Computed values

DFT-r2SCAN gives Co4NiGa5 (No. 123) a NN Co–Ga separation of 2.46 angstrom and a NN Ni–Ga separation of 2.49 angstrom.
r²SCAN+U gives Eu2Cr2O7 (No. 12) a NN Cr–O separation of 1.73 angstrom and a NN Eu–O separation of 2.35 angstrom.
DFT-r2SCAN predicts that CaMgPd6 (P4/mmm) has a NN Mg–Pd separation of 2.76 angstrom, a Pd–Pd nearest-neighbor distance of 2.76 angstrom and a NN Ca–Pd separation of 2.84 angstrom.
DFT-r2SCAN gives HfZr2NiRh2In3 (No. 38) a NN Ni–In separation of 2.58 angstrom, a NN Rh–In separation of 2.81 angstrom, a NN Hf–Rh separation of 2.82 angstrom and a NN Zr–Rh separation of 2.84 angstrom.
r²SCAN+U predicts that Ni3MnCr2(PO4)6 (No. 146) has a NN P–O separation of 1.49 angstrom, a NN Mn–O separation of 1.84 angstrom, a NN Ni–O separation of 1.91 angstrom and a NN Cr–O separation of 2.01 angstrom.
r²SCAN+rVV10 gives K2Mg3Br8 (C2/m) a NN Mg–Br separation of 2.63 angstrom and a NN K–Br separation of 3.19 angstrom.
r²SCAN+U gives MnV3Sb2(PO4)6 (No. 1) a NN P–O separation of 1.50 angstrom, a NN V–O separation of 1.79 angstrom, a NN Mn–O separation of 2.02 angstrom and a NN Sb–O separation of 2.05 angstrom.
DFT-r2SCAN predicts that SrSiF6 (No. 148) has a NN Si–F separation of 1.69 angstrom and a NN Sr–F separation of 2.45 angstrom.
DFT-r2SCAN gives Mg4Rh7Sb6 (Im-3m) a NN Rh–Sb separation of 2.65 angstrom and a NN Mg–Rh separation of 3.01 angstrom.
DFT-r2SCAN gives Cu6AsSe2 (No. 15) a NN Cu–As separation of 2.40 angstrom and a NN Cu–Se separation of 2.41 angstrom.
DFT-r2SCAN predicts that Sr2CaPaO6 (No. 14) has a NN Pa–O separation of 2.14 angstrom, a NN Ca–O separation of 2.30 angstrom and a NN Sr–O separation of 2.51 angstrom.
DFT-r2SCAN gives Ti5Rh6Ge (No. 10) a NN Rh–Ge separation of 2.55 angstrom, a NN Ti–Rh separation of 2.56 angstrom and a Ti–Ti nearest-neighbor distance of 2.58 angstrom.